Calculated properties

SrPtPdZn [R3m, #160] by BEEF-vdW → formation energy per atom -0.66 eV per atom
magnesium indium telluride (MgIn2Te4) [I-42m, #121] by PET-OMat-S+D3(BJ) (machine-learned potential) → formation energy per atom -0.44 eV per atom